First-principles data

Formula	Symmetry	System	Method	Result
BaThN2	P63/mmc	-	r²SCAN+rVV10	bulk modulus 117 GPa
Zr5Sn3Si	P63/mcm	(0001) surface plane	DFT-r2SCAN	surface energy 1.71 J/m²
Ca2GeO4	Fd-3m	(100) surface plane, atoms: as cut	r²SCAN+rVV10	semilocal ionisation energy 6.02 eV; semilocal electron affinity 3.07 eV
Nb3Al2C	P4132	(110) surface plane	the study of adsorption in HSE06+D4 (starting from r²SCAN's structures)	adsorption energy of O by HSE06+D4 -1.96 eV
Nb3AsTe3	P63/m	-	DFT-PBEsol	shear modulus 52 GPa; Young's modulus 127 GPa
Bi4O3(BO3)2	P21/c	(10-1) surface	DFT-r2SCAN	surface energy 0.54 J/m²
β-VTeO4	-	-	r²SCANh	theoretical band gap 2.91 eV
NaBeMnF5	P-1	neutral Mn vacancy	r²SCAN+U	change of the net moment by a vacancy 3 μB
Na2Pd3Tl	R-3m	-	DFT-r2SCAN	theoretical band gap 0.00 eV
TiPtZn2	F-43m	(111) surface plane	DFT-r2SCAN	surface energy 1.68 J/m²
Be2Sn2As3P	C2	(11-1) surface	band alignment (HSE06, as a correction to r²SCAN+rVV10)	limiting barrier from silicon by HSE06 -0.19 eV; barrier for holes from silicon by HSE06 at the most stable face -0.19 eV; barrier for electrons from silicon by HSE06 at the most stable face 0.41 eV
LiMgAlSe3	Cm	(010) surface plane	DFT-r2SCAN	surface energy 0.46 J/m²
Fe3Al2Si3	P-1	(10-1) surface, no spin	r²SCAN+rVV10	surface energy 2.29 J/m²
Hf3BN2	Immm	-	DFT-r2SCAN	elongation of the equilibrium shape 1.01; flatness of the equilibrium shape 1.006; mean surface energy of the equilibrium shape 1.67 J/m²; formation energy of a 5 nm particle -1.379 eV per atom; sphericity of the equilibrium shape 0.81
CaAs2O6	P-31m	-	DFT-r2SCAN	bulk modulus 133 GPa
Zr4AlC3	P63/mmc	isolated Ge solute atom	DFT-r2SCAN	heat of solution of Ge on C's site 1.18 eV; heat of solution of Ge on C's site at saturation 2.52 eV; change of volume by one atom of Ge on C's site 13.2 Å³